Calculated properties

Calculations on LiAgF2 in No. 8 (-2.4% uniaxial strain along [100], other dimensions held) with AM05 yield an effective mass of electrons of 0.75 m_0.